Computed values

Formula	Symmetry	System	Theory	Remark	Result
Hf4NbN4	I4/m	-	MACE-MPA-0 (machine-learned potential)	-	ΔHf -1.56 eV per atom
trigonal Al6Cu2AgNi	No. 156	gold-for-nickel substitution, site fraction 1/4	BEEF-vdW	doubtful: it includes the strain energy of another functional's geometry	substitution energy E_sub 1.24 eV
triclinic MnRbO2	No. 2	-	r²SCAN	not the ground state	computed largest energy gap near the Fermi level 1.421 eV; computed E_gap (HOMO-LUMO) 1.421 eV
SnHf2S6	-	neutral hafnium vacancy in a sheet, simulation box of 36 atoms	r²SCAN+D3(BJ)-ATM	-	EA 5.57 eV
cubic tripotassium bismuthide	-	silicon-for-bismuth substitution, site fraction 1/8	r²SCAN	-	substitution energy E_sub 3.12 eV
Sr3CaFe4O12	Amm2	neutral Sr vacancy (site 1 of 3), 40-atom cell	PBEsol+DMFT	-	maximum dynamically screened moment of a d shell in the paramagnetic state 3.513 Bohr magnetons; largest instantaneous d-electron local moment 3.707 Bohr magnetons
lithium azide (LiN3)	-	(010) face, 11.5 Å thick	TASK	-	valence band maximum below the vacuum level 6.13 eV
orthorhombic ordered Mg0.25Cd0.5Zn0.25Te	No. 25	neutral magnesium vacancy, 32 atoms per supercell, pure elements as reference	GAM	doubtful: it includes the strain energy of another functional's geometry	formation energy E_f 2.17 eV
hexagonal Fe6HfGe4Si2	No. 191	zinc-for-iron substitution, site fraction 1/18	GGA-PBEsol	doubtful	a-axis length 4.924 Å; unit cell dimension c 7.807 Å; average distance from the impurity site to the 10 nearest atoms 2.511 Å; lattice volume change on a per-atom basis 0.720 %
orthorhombic CrW2	No. 63	-	r²SCAN	-	DOS within ~0.2 eV of EF 0.472 states/eV per atom
Si2GeSn	Ama2	neutral Si vacancy (next to 1 Ge and 3 Si), 32-atom cell	r²SCAN	-	largest displacement of a host atom 2.523 Å
NaNpCO5	Pmn21	neutral O interstitial, 32-atom cell	HLE16	doubtful	total spin magnetic moment of the cell 5.999 Bohr magnetons; maximum spin magnetic moment on a single atom 2.303 Bohr magnetons